First-principles data

Crystal	Space group	Case	Theory	Magnetic moment per atom [μB/atom]
(11-20) SrCoAsO6 surface	P312	4.9-Å-thick slab	hybrid DFT (HSE06)	0.2